Relaxed structures from a DFT study of an adlayer of CHC on Al/Cu-terminated θ-CuAl2(101)

They can include metastable forms and reference structures, such as a clean host or a free molecule. Learned potentials proposed many of the starting structures, and made any amorphous part.

A slab (Al48C28Cu24H14), relaxed in rev-vdW-DF2 with the first 30 atoms held:
114
Lattice="12.0884 0 0 -3.0221 11.6434 0 0 0 25" pbc="T T F"
Al 3.979 2.763 6
Al 10.023 2.763 6
Al 0.957 6.644 6
Al 7.001 6.644 6
Al -2.065 10.525 6
Al 3.979 10.525 6
Cu 0 1.254 6.348
Cu 6.044 1.254 6.348
Cu 3.022 5.135 6.348
Cu 9.066 5.135 6.348
Cu 0 9.016 6.348
Cu 6.044 9.016 6.348
Al 0.957 3.626 6.696
Al 7.001 3.626 6.696
Al 3.979 7.507 6.696
Al 10.023 7.507 6.696
Al 0.957 11.388 6.696
Al 7.001 11.388 6.696
Al 2.065 1.235 7.896
Al 8.11 1.235 7.896
Al -0.957 5.116 7.896
Al 5.088 5.116 7.896
Al 2.065 8.997 7.896
Al 8.11 8.997 7.896
Cu 3.022 3.607 8.244
Cu 9.066 3.607 8.244
Cu 0 7.488 8.244
Cu 6.044 7.488 8.244
Cu 3.022 11.369 8.244
Cu 9.066 11.369 8.244
Al -0.988 9.85 8.523
Al 5.089 2.123 8.635
Al 11.081 2.127 8.62
Al 8.064 5.945 8.56
Al 2.095 5.981 8.558
Al 5.058 9.841 8.586
Al 10.019 7.471 9.683
Al 6.965 11.315 9.743
Al 0.901 11.386 9.706
Al 3.981 7.492 9.817
Al 0.949 3.581 9.87
Al 6.95 3.596 9.974
Cu 0.082 5.909 10.086
Cu 2.961 9.785 10.098
Cu 9.029 9.826 10.12
Cu 8.926 2.049 10.239
Cu 2.97 2.058 10.211
Al 4.01 4.569 10.326
Al 9.942 4.638 10.303
Cu 6.209 6.015 10.32
Al 7.055 8.427 10.309
Al 0.85 0.683 10.363
Al 0.954 8.25 10.377
Al 6.937 0.437 10.559
Al -1.043 9.866 11.386
Al 10.878 2.123 11.834
Cu 9.115 0.228 11.934
Al 2.024 6.03 11.861
C 7.156 7.372 11.948
Al 4.911 9.674 11.881
Al 4.666 2.189 11.964
Cu -0.046 4.489 12.098
Cu 2.703 8.325 12.089
Cu 9.171 8.299 12.141
Cu 2.538 0.488 12.234
Cu 5.743 4.43 12.197
Al 8.09 5.712 12.235
C 0.419 8.828 12.217
C 5.822 0.541 12.275
C 9.917 4.914 12.295
C 3.746 5.028 12.34
C 0.256 0.77 12.359
Al 8.227 10.773 12.394
Al 2.045 3.016 12.46
C 6.024 8.061 12.619
Al 1.598 10.528 12.594
Al 8.173 2.441 12.858
C 10.136 3.597 12.979
C -0.743 8.35 12.978
C 3.823 3.723 13.117
Al 4.438 6.818 13.081
C 6.428 1.34 13.228
C 0.963 1.569 13.276
Al -1.291 6.439 13.381
C 7.34 4.126 13.578
H 6.299 8.479 13.613
C 3.35 9.395 13.564
C 0.648 5.5 13.664
C 9.201 0.714 13.8
C 8.457 9.621 13.946
C 0.243 11.526 13.906
H -0.882 8.853 13.956
H 10.345 3.665 14.064
C 6.903 5.162 14.145
H 4.017 3.832 14.199
H 6.145 1.226 14.301
H 0.907 1.333 14.351
C 4.012 9.957 14.448
C 1.4 5.81 14.597
H 6.634 5.919 14.869
C 9.42 0.921 14.998
C 4.392 6.681 15.048
C 0.724 11.088 14.954
C 8.601 9.127 15.06
C 10.073 6.22 15.184
H 4.596 10.469 15.192
H 2.088 6.103 15.374
H 1.114 10.709 15.88
H 9.643 1.113 16.03
H 8.763 8.63 15.996
C 9.647 5.957 16.299
C 4.457 6.605 16.268
H 9.275 5.728 17.279
H 4.508 6.544 17.338

A slab (Al48C28Cu24H14), relaxed in rev-vdW-DF2 with the first 30 atoms held:
114
Lattice="12.0884 0 0 -3.0221 11.6434 0 0 0 25" pbc="T T F"
Al 3.979 2.763 6
Al 10.023 2.763 6
Al 0.957 6.644 6
Al 7.001 6.644 6
Al -2.065 10.525 6
Al 3.979 10.525 6
Cu 0 1.254 6.348
Cu 6.044 1.254 6.348
Cu 3.022 5.135 6.348
Cu 9.066 5.135 6.348
Cu 0 9.016 6.348
Cu 6.044 9.016 6.348
Al 0.957 3.626 6.696
Al 7.001 3.626 6.696
Al 3.979 7.507 6.696
Al 10.023 7.507 6.696
Al 0.957 11.388 6.696
Al 7.001 11.388 6.696
Al 2.065 1.235 7.896
Al 8.11 1.235 7.896
Al -0.957 5.116 7.896
Al 5.088 5.116 7.896
Al 2.065 8.997 7.896
Al 8.11 8.997 7.896
Cu 3.022 3.607 8.244
Cu 9.066 3.607 8.244
Cu 0 7.488 8.244
Cu 6.044 7.488 8.244
Cu 3.022 11.369 8.244
Cu 9.066 11.369 8.244
Al 2.035 5.946 8.546
Al -1.038 9.813 8.502
Al 5.07 9.837 8.502
Al 5.048 2.081 8.589
Al 11.091 2.15 8.581
Al 8.041 5.946 8.553
Al 3.957 7.439 9.678
Al 6.983 11.344 9.682
Al 0.887 11.357 9.678
Al 0.88 3.611 9.84
Al 6.968 3.555 9.807
Al 10.019 7.492 9.751
Cu 0.068 5.955 10.136
Cu 2.967 9.799 10.079
Cu 2.945 2.041 10.161
Cu 8.967 2.076 10.192
Cu 6.055 5.867 10.233
Cu 8.964 9.798 10.19
Al 0.798 0.772 10.344
Al 4.008 4.466 10.316
Al 9.83 4.751 10.376
Al 6.898 0.539 10.537
Al 7.2 8.089 10.523
Al 1.142 8.19 10.548
Al 5.161 9.834 11.24
Al -0.959 9.962 11.24
Al 10.887 2.257 11.803
Cu 9.178 0.315 11.857
Al 4.619 2.016 11.916
Al 2.001 6.097 12.025
C 6.434 6.888 11.985
Cu 3.329 8.302 12.042
Cu 6.098 3.981 12.133
Cu -0.157 4.567 12.134
Cu 2.481 0.553 12.235
C 3.497 4.814 12.224
Cu 9.368 8.409 12.207
C 5.874 0.505 12.326
Al 2.162 3.195 12.32
C 5.75 8.2 12.255
C 0.391 8.898 12.272
C 0.299 0.942 12.37
C 9.795 4.997 12.389
Al 8.297 10.928 12.397
Al 7.955 5.795 12.484
Al 4.665 6.38 12.849
Al 1.727 10.422 12.753
Al 8.214 2.425 12.865
C 4.129 3.634 12.995
C 9.959 3.634 13.035
C -0.707 8.435 13.044
C 1.016 1.817 13.222
H 6.002 8.635 13.241
C 6.491 1.307 13.262
Al -1.338 6.489 13.417
C 9.188 0.635 13.747
C 0.604 5.59 13.693
C 7.188 4.336 13.777
C 3.138 9.388 13.79
C 8.319 9.554 13.766
C 0.231 11.589 13.875
H -0.839 8.931 14.028
H 10.228 3.679 14.109
H 4.248 3.769 14.083
H 6.234 1.215 14.342
H 0.969 1.657 14.311
C 1.524 6.075 14.376
C 8.315 8.5 14.415
C 4.805 6.401 14.793
C 3.722 9.507 14.868
C 9.348 0.768 14.965
C 7.311 4.177 14.998
H 2.302 6.453 15.025
C 0.687 11.198 14.952
H 8.294 7.692 15.126
C 10.267 6.292 15.304
H 4.267 9.586 15.789
H 1.065 10.853 15.895
H 9.511 0.86 16.021
C 4.839 6.413 16.015
H 7.433 4.05 16.056
C 10.023 6.126 16.49
H 4.88 6.421 17.086
H 9.827 5.994 17.536

A slab (Al48C36Cu24H18), relaxed in rev-vdW-DF2 with the first 30 atoms held:
126
Lattice="12.0884 0 0 -3.0221 11.6434 0 0 0 25" pbc="T T F"
Al 3.979 2.763 6
Al 10.023 2.763 6
Al 0.957 6.644 6
Al 7.001 6.644 6
Al -2.065 10.525 6
Al 3.979 10.525 6
Cu 0 1.254 6.348
Cu 6.044 1.254 6.348
Cu 3.022 5.135 6.348
Cu 9.066 5.135 6.348
Cu 0 9.016 6.348
Cu 6.044 9.016 6.348
Al 0.957 3.626 6.696
Al 7.001 3.626 6.696
Al 3.979 7.507 6.696
Al 10.023 7.507 6.696
Al 0.957 11.388 6.696
Al 7.001 11.388 6.696
Al 2.065 1.235 7.896
Al 8.11 1.235 7.896
Al -0.957 5.116 7.896
Al 5.088 5.116 7.896
Al 2.065 8.997 7.896
Al 8.11 8.997 7.896
Cu 3.022 3.607 8.244
Cu 9.066 3.607 8.244
Cu 0 7.488 8.244
Cu 6.044 7.488 8.244
Cu 3.022 11.369 8.244
Cu 9.066 11.369 8.244
Al 5.051 2.119 8.54
Al 11.095 2.119 8.54
Al 2.029 6 8.54
Al 8.073 6 8.54
Al -0.993 9.881 8.54
Al 5.051 9.881 8.54
Al 0.942 3.598 9.75
Al 6.986 3.599 9.749
Al 3.964 7.48 9.75
Al 10.009 7.48 9.75
Al 0.942 11.361 9.75
Al 6.986 11.361 9.75
Cu 3.036 2.023 10.108
Cu 9.079 2.023 10.108
Cu 0.013 5.904 10.108
Cu 6.058 5.904 10.108
Cu 3.036 9.786 10.108
Cu 9.08 9.785 10.108
Al 0.742 0.806 10.376
Al 6.786 0.806 10.377
Al 3.764 4.687 10.376
Al 9.809 4.686 10.377
Al 0.742 8.567 10.377
Al 6.786 8.568 10.376
Cu 2.672 0.333 11.891
Cu 8.716 0.333 11.891
Cu -0.35 4.214 11.891
Cu 5.695 4.214 11.89
Cu 2.673 8.096 11.891
Cu 8.717 8.095 11.891
Al 4.779 1.807 12.222
Al 10.823 1.806 12.221
Al 1.757 5.688 12.221
Al 7.802 5.688 12.221
Al -1.265 9.569 12.221
Al 4.779 9.569 12.221
C 0.611 0.894 12.422
C 6.655 0.895 12.423
C 3.633 4.775 12.422
C 9.678 4.775 12.423
C 0.611 8.657 12.423
C 6.655 8.656 12.422
C 3.644 3.378 13.039
C 9.69 3.378 13.039
C 0.623 7.26 13.039
C 6.667 7.259 13.038
C -2.399 11.14 13.039
C 3.646 11.141 13.039
Al 1.805 2.336 13.42
Al 7.85 2.337 13.42
Al -1.216 6.218 13.42
Al 4.828 6.217 13.419
Al 1.806 10.1 13.42
Al 7.85 10.098 13.419
C 3.806 0.399 13.518
C 9.85 0.398 13.518
C 0.784 4.28 13.518
C 6.828 4.28 13.517
C 3.806 8.161 13.518
C 9.85 8.161 13.518
H 4.007 3.421 14.096
H 10.053 3.42 14.096
H 0.986 7.302 14.096
H 7.029 7.301 14.095
H -2.037 11.182 14.095
H 4.008 11.183 14.096
C 3.954 0.504 14.746
C 10.002 0.505 14.745
C 0.936 4.387 14.745
C 6.979 4.387 14.745
C -2.088 8.267 14.745
C 3.961 8.269 14.744
C 1.535 1.788 15.303
C 7.584 1.79 15.304
C 4.56 5.67 15.303
C 10.605 5.669 15.304
C 1.54 9.551 15.303
C 7.582 9.55 15.304
H 4.139 0.594 15.8
H 10.191 0.596 15.797
H 1.125 4.478 15.798
H 7.168 4.479 15.797
H -1.901 8.357 15.798
H 4.154 8.362 15.796
C 1.238 1.419 16.433
C 7.29 1.423 16.435
C 4.266 5.303 16.434
C 10.311 5.302 16.435
C 1.247 9.181 16.434
C 7.287 9.183 16.434
H 0.994 1.083 17.422
H 7.046 1.087 17.424
H 4.024 4.966 17.423
H 10.067 4.966 17.423
H 1.005 8.844 17.422
H 7.044 8.846 17.423

A slab (Al48C36Cu24H18), relaxed in rev-vdW-DF2 with the first 30 atoms held:
126
Lattice="12.0884 0 0 -3.0221 11.6434 0 0 0 25" pbc="T T F"
Al 3.979 2.763 6
Al 10.023 2.763 6
Al 0.957 6.644 6
Al 7.001 6.644 6
Al -2.065 10.525 6
Al 3.979 10.525 6
Cu 0 1.254 6.348
Cu 6.044 1.254 6.348
Cu 3.022 5.135 6.348
Cu 9.066 5.135 6.348
Cu 0 9.016 6.348
Cu 6.044 9.016 6.348
Al 0.957 3.626 6.696
Al 7.001 3.626 6.696
Al 3.979 7.507 6.696
Al 10.023 7.507 6.696
Al 0.957 11.388 6.696
Al 7.001 11.388 6.696
Al 2.065 1.235 7.896
Al 8.11 1.235 7.896
Al -0.957 5.116 7.896
Al 5.088 5.116 7.896
Al 2.065 8.997 7.896
Al 8.11 8.997 7.896
Cu 3.022 3.607 8.244
Cu 9.066 3.607 8.244
Cu 0 7.488 8.244
Cu 6.044 7.488 8.244
Cu 3.022 11.369 8.244
Cu 9.066 11.369 8.244
Al 5.076 2.1 8.518
Al 8.098 5.981 8.518
Al -0.968 9.862 8.518
Al 11.107 2.07 8.552
Al 2.041 5.951 8.552
Al 5.063 9.832 8.552
Al 0.93 3.558 9.743
Al 7.007 3.564 9.719
Al 3.952 7.44 9.743
Al 10.029 7.445 9.719
Al 0.963 11.326 9.719
Al 6.975 11.321 9.743
Cu 2.944 2.032 10.078
Cu 9.04 1.991 10.105
Cu -0.026 5.872 10.105
Cu 5.966 5.914 10.078
Cu 2.996 9.753 10.105
Cu 8.988 9.795 10.078
Al 0.799 0.713 10.534
Al 3.822 4.594 10.534
Al 6.844 8.476 10.534
Al 6.998 0.535 10.584
Al 10.02 4.417 10.585
Al 0.954 8.297 10.585
Al 4.954 2.268 11.313
Al 7.976 6.15 11.314
Al -1.09 10.03 11.314
Al 10.669 2.15 11.891
Al 1.604 6.03 11.891
Al 4.625 9.912 11.892
Cu 3.137 0.427 11.979
Cu 6.159 4.308 11.978
Cu 9.18 8.19 11.979
Cu 9.067 0.196 12.09
Cu 0.001 4.077 12.089
Cu 3.024 7.958 12.09
C 0.153 0.966 12.416
C 6.203 1.136 12.38
C 3.176 4.847 12.417
C 9.225 5.018 12.381
C 6.198 8.729 12.417
C 0.159 8.899 12.381
C 6.37 2.443 12.977
C 9.392 6.324 12.979
C 0.327 10.205 12.978
C 0.396 2.242 13.08
C 3.42 6.122 13.08
C 6.441 10.004 13.081
C 9.375 1.849 13.401
Al 2.228 3.337 13.443
Al 8.183 3.601 13.426
C 0.31 5.73 13.401
Al 5.252 7.218 13.443
Al -0.883 7.482 13.427
C 3.331 9.611 13.402
Al 8.273 11.1 13.443
Al 2.14 11.363 13.426
C 3.23 1.503 13.613
C 6.25 5.382 13.614
C 9.275 9.266 13.613
H 5.912 2.553 13.983
H 8.933 6.434 13.985
H -0.131 10.315 13.984
C 8.679 1.047 14.067
H 0.079 2.249 14.145
C -0.388 4.929 14.066
H 3.103 6.128 14.146
C 2.636 8.807 14.067
H 6.124 10.01 14.146
H 8.07 0.571 14.827
C 3.455 1.706 14.817
H -0.998 4.454 14.825
C 6.466 5.579 14.821
H 2.028 8.332 14.827
C 9.499 9.469 14.818
C 11.139 0.131 15.282
C 8.545 3.878 15.332
C 2.071 4.01 15.282
C -0.521 7.758 15.333
C 5.097 7.892 15.282
C 2.502 11.64 15.332
H 3.624 1.9 15.859
H 6.629 5.766 15.864
H -2.421 9.662 15.859
C 11.157 0.596 16.413
C 2.085 4.474 16.413
C 5.118 8.358 16.413
C 5.939 0.147 16.472
C 8.96 4.03 16.472
C -0.108 7.908 16.474
H 11.157 1.02 17.397
H 2.083 4.896 17.398
H 5.122 8.783 17.397
H 6.29 0.283 17.477
H 9.309 4.168 17.477
H 0.24 8.044 17.48

A slab (Al48C36Cu24H18), relaxed in rev-vdW-DF2 with the first 30 atoms held:
126
Lattice="12.0884 0 0 -3.0221 11.6434 0 0 0 25" pbc="T T F"
Al 3.979 2.763 6
Al 10.023 2.763 6
Al 0.957 6.644 6
Al 7.001 6.644 6
Al -2.065 10.525 6
Al 3.979 10.525 6
Cu 0 1.254 6.348
Cu 6.044 1.254 6.348
Cu 3.022 5.135 6.348
Cu 9.066 5.135 6.348
Cu 0 9.016 6.348
Cu 6.044 9.016 6.348
Al 0.957 3.626 6.696
Al 7.001 3.626 6.696
Al 3.979 7.507 6.696
Al 10.023 7.507 6.696
Al 0.957 11.388 6.696
Al 7.001 11.388 6.696
Al 2.065 1.235 7.896
Al 8.11 1.235 7.896
Al -0.957 5.116 7.896
Al 5.088 5.116 7.896
Al 2.065 8.997 7.896
Al 8.11 8.997 7.896
Cu 3.022 3.607 8.244
Cu 9.066 3.607 8.244
Cu 0 7.488 8.244
Cu 6.044 7.488 8.244
Cu 3.022 11.369 8.244
Cu 9.066 11.369 8.244
Al 5.051 2.118 8.54
Al 11.095 2.118 8.539
Al 2.029 6 8.539
Al 8.073 5.999 8.539
Al -0.992 9.881 8.54
Al 5.051 9.88 8.54
Al 6.986 3.598 9.749
Al 3.963 7.479 9.749
Al 10.008 7.479 9.749
Al 0.942 3.598 9.75
Al 0.942 11.361 9.752
Al 6.986 11.36 9.751
Cu 3.036 2.023 10.109
Cu 9.08 2.023 10.109
Cu 0.014 5.905 10.109
Cu 6.058 5.904 10.109
Cu 3.035 9.786 10.109
Cu 9.081 9.785 10.108
Al 0.741 0.806 10.375
Al 6.785 0.805 10.377
Al 3.764 4.686 10.377
Al 9.808 4.686 10.376
Al 0.743 8.567 10.376
Al 6.787 8.567 10.375
Cu 2.669 0.332 11.892
Cu 8.715 0.333 11.892
Cu -0.351 4.213 11.891
Cu 5.693 4.212 11.89
Cu 2.671 8.094 11.893
Cu 8.716 8.093 11.892
Al 4.78 1.806 12.222
Al 10.824 1.807 12.22
Al 1.759 5.689 12.219
Al 7.803 5.687 12.219
Al -1.263 9.571 12.216
Al 4.781 9.572 12.217
C 0.611 0.897 12.422
C 6.657 0.897 12.425
C 3.635 4.777 12.423
C 9.679 4.777 12.424
C 0.613 8.66 12.423
C 6.657 8.658 12.421
C 3.647 3.38 13.04
C 9.694 3.381 13.04
C 0.626 7.263 13.039
C 6.67 7.262 13.037
C -2.396 11.144 13.037
C 3.65 11.144 13.04
Al 1.805 2.341 13.416
Al 7.853 2.339 13.42
Al -1.214 6.22 13.417
Al 4.831 6.218 13.417
Al 1.81 10.101 13.419
Al 7.853 10.1 13.417
C 3.812 0.4 13.518
C 9.854 0.4 13.517
C 0.789 4.285 13.517
C 6.831 4.282 13.515
C 3.806 8.162 13.514
C 9.853 8.165 13.515
H 4.009 3.422 14.097
H 10.058 3.423 14.096
H 0.99 7.304 14.095
H 7.034 7.303 14.094
H -2.033 11.185 14.093
H 4.013 11.185 14.096
C 3.939 0.495 14.749
C 9.996 0.5 14.746
C 0.923 4.38 14.747
C 6.971 4.38 14.745
C -2.076 8.273 14.74
C 3.98 8.276 14.738
C 1.535 1.79 15.3
C 7.59 1.792 15.305
C 4.562 5.674 15.302
C 10.605 5.676 15.302
C 7.588 9.548 15.3
C 1.553 9.55 15.304
H 4.105 0.575 15.806
H 10.176 0.584 15.801
H 1.096 4.459 15.803
H 7.148 4.463 15.8
H -1.88 8.368 15.791
H 4.189 8.375 15.786
C 1.235 1.42 16.429
C 7.298 1.428 16.438
C 4.262 5.312 16.432
C 10.308 5.314 16.434
C 1.273 9.178 16.436
C 7.299 9.173 16.43
H 0.988 1.083 17.416
H 7.056 1.096 17.428
H 4.012 4.981 17.421
H 10.061 4.984 17.424
H 1.043 8.836 17.427
H 7.061 8.829 17.418

A slab (Al48C36Cu24H18), relaxed in rev-vdW-DF2 with the first 30 atoms held:
126
Lattice="12.0884 0 0 -3.0221 11.6434 0 0 0 25" pbc="T T F"
Al 3.979 2.763 6
Al 10.023 2.763 6
Al 0.957 6.644 6
Al 7.001 6.644 6
Al -2.065 10.525 6
Al 3.979 10.525 6
Cu 0 1.254 6.348
Cu 6.044 1.254 6.348
Cu 3.022 5.135 6.348
Cu 9.066 5.135 6.348
Cu 0 9.016 6.348
Cu 6.044 9.016 6.348
Al 0.957 3.626 6.696
Al 7.001 3.626 6.696
Al 3.979 7.507 6.696
Al 10.023 7.507 6.696
Al 0.957 11.388 6.696
Al 7.001 11.388 6.696
Al 2.065 1.235 7.896
Al 8.11 1.235 7.896
Al -0.957 5.116 7.896
Al 5.088 5.116 7.896
Al 2.065 8.997 7.896
Al 8.11 8.997 7.896
Cu 3.022 3.607 8.244
Cu 9.066 3.607 8.244
Cu 0 7.488 8.244
Cu 6.044 7.488 8.244
Cu 3.022 11.369 8.244
Cu 9.066 11.369 8.244
Al 5.053 2.119 8.54
Al 11.097 2.119 8.54
Al 2.031 6 8.54
Al 8.075 6 8.54
Al -0.991 9.881 8.54
Al 5.053 9.881 8.54
Al 0.942 3.6 9.751
Al 6.986 3.6 9.751
Al 3.964 7.481 9.751
Al 10.008 7.481 9.751
Al 0.942 11.362 9.751
Al 6.986 11.362 9.751
Cu 3.038 2.026 10.109
Cu 9.082 2.026 10.109
Cu 0.017 5.907 10.109
Cu 6.06 5.907 10.108
Cu 3.038 9.788 10.108
Cu 9.083 9.788 10.109
Al 0.747 0.804 10.376
Al 6.792 0.804 10.375
Al 3.769 4.686 10.376
Al 9.814 4.685 10.375
Al 0.747 8.566 10.376
Al 6.792 8.567 10.375
Cu 2.678 0.341 11.896
Cu 8.722 0.34 11.896
Cu -0.344 4.222 11.896
Cu 5.7 4.222 11.895
Cu 2.678 8.103 11.895
Cu 8.722 8.103 11.896
Al 4.788 1.819 12.216
Al 10.832 1.819 12.216
Al 1.765 5.7 12.217
Al 7.81 5.7 12.215
Al -1.257 9.582 12.216
Al 4.787 9.582 12.215
C 0.619 0.907 12.422
C 6.663 0.907 12.421
C 3.64 4.788 12.422
C 9.685 4.788 12.421
C 0.618 8.669 12.422
C 6.663 8.669 12.421
C 3.656 3.393 13.039
C 9.7 3.393 13.038
C 0.633 7.274 13.039
C 6.678 7.274 13.037
C -2.389 11.155 13.038
C 3.656 11.155 13.038
Al 1.815 2.349 13.417
Al 7.859 2.349 13.416
Al -1.208 6.231 13.416
Al 4.838 6.23 13.415
Al 1.816 10.111 13.416
Al 7.859 10.111 13.416
C 3.814 0.411 13.517
C 9.858 0.413 13.518
C 0.792 4.293 13.518
C 6.836 4.294 13.517
C 3.814 8.174 13.516
C 9.858 8.175 13.517
H 4.018 3.435 14.096
H 10.063 3.435 14.095
H 0.996 7.315 14.096
H 7.041 7.315 14.094
H -2.026 11.197 14.095
H 4.019 11.197 14.095
C 3.989 0.529 14.74
C 10.03 0.528 14.741
C 0.958 4.407 14.742
C 7.008 4.41 14.74
C -2.06 8.291 14.741
C 3.988 8.292 14.739
C 1.559 1.805 15.303
C 7.6 1.805 15.302
C -1.469 5.686 15.302
C 4.579 5.688 15.302
C 1.559 9.567 15.303
C 7.598 9.566 15.301
H 4.2 0.63 15.787
H 10.237 0.628 15.789
H 1.159 4.504 15.792
H 7.215 4.51 15.789
H -1.853 8.391 15.79
H 4.198 8.394 15.787
C 1.281 1.443 16.439
C 7.319 1.445 16.438
C 4.298 5.327 16.438
C 10.336 5.325 16.437
C 1.28 9.207 16.439
C 7.315 9.203 16.436
H 1.053 1.112 17.433
H 7.089 1.116 17.433
H 4.067 4.998 17.432
H 10.104 4.995 17.431
H 1.052 8.878 17.434
H 7.083 8.872 17.429
